Computed values

DFT-r2SCAN gives an O-vacancy defect close to the Al2O3-on-InP(001) interface (InP termination: In) (4.6 Å into the amorphous Al2O3 from interface 1, the upper cation-terminated (001) face of InP against Al2O3, at a site bonded to 3 Al) (remark: one site in one model; one charge is only metastable; a charge may be bound only by the small cell; a lower structure may be missing; the same calculation in HSE06 missed its lab check) a transition level above valence band of InP (+2/0) of 2.34 eV.

TASK gives an In dangling bond (backed by two P and one O) with added F near the interface of HfO2 on In-terminated InP(001) (1.0 Å into the InP from interface 2, the lower cation-terminated (001) face of InP against HfO2) (remark: one site in one model; one charge is only metastable; a lower structure may be missing; the passivant also bonds to other atoms; its depth differs with its charge; the same calculation in HSE06 missed its lab check) a transition level above valence band of InP (+1/0) of -1.05 eV.